Computed values

CaLaAlO4 [I4mm], +3% biaxial strain in the (110) plane, other dimensions held | DFT (PBE) | average distance from each atom to its closest neighbor 2.119 Å | smallest first-neighbour distance of oxygen 1.907 Å | maximum first-shell O–neighbour separation r_max 2.372 Å
BiSbAs2O10 [P-1, triclinic], +2% (100) biaxial strain, out-of-plane dimension fixed | DFT (PBE) | average distance from each atom to its closest neighbor 1.809 Å | smallest first-neighbour distance of bismuth 2.102 Å | maximum first-shell Bi–neighbour separation r_max 2.208 Å
ordered SnS0.5Se0.5 [Pmm2, orthorhombic], +2% (001) biaxial strain, out-of-plane dimension fixed | DFT (PBE) | average distance from each atom to its closest neighbor 2.858 Å | smallest first-neighbour distance of tin 2.778 Å | maximum first-shell Sn–neighbour separation r_max 3.304 Å
ordered Ti0.5Zr0.5Ge [Amm2, orthorhombic], keeping the TiTaGe2 lattice | DFT (PBEsol) | average distance from each atom to its closest neighbor 2.670 Å | mean bond length between the Zr site and its 12 nearest neighbours 2.886 Å
NbP (niobium phosphide) [I4_1md, tetragonal], +1.6% strain along the [110] axis, no transverse cell relaxation | DFT (r2SCAN) | average distance from each atom to its closest neighbor 2.542 Å | smallest first-neighbour distance of niobium 2.542 Å | maximum first-shell Nb–neighbour separation r_max 2.577 Å
SnZrSe2Te2 [P2/m, monoclinic], keeping the ZrPtSe2Te2 lattice | PBE+D3(BJ) | average distance from each atom to its closest neighbor 2.749 Å | mean bond length between the Sn site and its 6 nearest neighbours 2.847 Å
Cd2ZnSSe2 [Cm], +2% biaxial strain in the (100) plane, other dimensions held | DFT (r2SCAN) | average distance from each atom to its closest neighbor 2.534 Å | smallest first-neighbour distance of sulfur 2.408 Å | maximum first-shell S–neighbour separation r_max 2.607 Å
ordered K0.5Li0.5NbSe2 [P-3m1, trigonal], +3% strain along the [11-20] axis, no transverse cell relaxation | DFT (PBEsol) | average distance from each atom to its closest neighbor 2.692 Å | smallest first-neighbour distance of potassium 3.200 Å | maximum first-shell K–neighbour separation r_max 3.628 Å
Co9Mg5P7 [P-6, hexagonal], +2% strain along the [0001] axis, no transverse cell relaxation | DFT (PBEsol) | average distance from each atom to its closest neighbor 2.284 Å | smallest first-neighbour distance of magnesium 2.477 Å | maximum first-shell Mg–neighbour separation r_max 3.136 Å
spinel V2LiO4, -4.5% strain along the [001] axis, no transverse cell relaxation | DFT (PBEsol) | average distance from each atom to its closest neighbor 1.876 Å | smallest first-neighbour distance of vanadium 1.935 Å | maximum first-shell V–neighbour separation r_max 1.949 Å
Bi2CuS4, two-dimensional crystal | DFT (PBEsol) | average distance from each atom to its closest neighbor 2.618 Å | distance between the outermost atomic planes 9.083 Å | lattice constant a 3.850 Å | mean bond length between the Cu site and its 6 nearest neighbours 2.516 Å
In2PBr, two-dimensional crystal, isotropic in-plane strain of +2.4% | DFT (PBEsol) | average distance from each atom to its closest neighbor 2.660 Å | distance between the outermost atomic planes 9.274 Å | smallest first-neighbour distance of phosphorus 2.566 Å | maximum first-shell P–neighbour separation r_max 2.880 Å